We ran rev-vdW-DF2 on the band of the antisymmetric deformation of CH3 bonded to Si (6 modes per cell) at the reacting site after the step SiMe3(NMe2) → SiMe3* + NMe2* on bare monoclinic HfO2(-111) (1.3 nm² cell) (remark: such values missed their lab check in r2SCAN+rVV10; the product may have lower forms) and found that its intensity-weighted mean harmonic frequency is 1399 cm⁻¹.
We ran DFT-PBEsol on the band of the bend of OH bonded to Si (mixed with the Si-O stretch of OH bonded to Si; motion of the slab's own bonds; the highest in wavenumber of 3 such; one mode per cell) at the reacting site after the step Hf-O-H* + ZrCl4 → Hf-O-ZrCl3* + HCl (earlier: HfCl4 binds at O-H and loses Cl as HCl, then H2O replaces the grafted group's Cl with OH, releasing HCl (three times)) on α-cristobalite SiO2(101) surface with 4.9 single silanol groups per nm² (A_cell = 1.6 nm²) (remark: such values missed their lab check in r2SCAN+rVV10; the product may have lower forms) and found that its ω_harm is 997 cm⁻¹.
We ran DFT-PBEsol on the band of the symmetric stretch of H bonded to Ge and Si (one mode per cell) at the reacting site after the step Ge2H6(g) → Ge2H5* + H* (at neighbouring atoms of two dimers in one row (bare Si and bare Si)) on bare Si(001)-2×1 (A_cell = 2.4 nm²) (remark: the product may have lower forms) and found that its ω_harm is 918 cm⁻¹.
When the band of the antisymmetric C-H stretch of CH3 bonded to Si (4 modes per cell) at the reacting site after the step N-H* + SiMe2(NMe2)2 → N-SiMe2(NMe2)* + HNMe2 on (0001)-oriented β-Si3N4 with 6.0 NH2 and 6.0 NH surface species per nm² (A_cell = 1.5 nm²) is calculated with DFT-PBEsol (remark: such values missed their lab check in r2SCAN+rVV10; the product may have lower forms), the intensity-weighted mean harmonic frequency is 3029 cm⁻¹.